Within SG4, In substituting for Nb in Nb2C (P-3m1) (1 in 18) is found to have an electronic DOS in a window of about ±0.4 eV centered on the Fermi energy of 0.477 states/eV per atom.